PBE predicts that TaNbCN (Pmm2) (3/3 superlattice) has an average distance between Ta and its 6 nearest neighbours of 2.252 angstrom.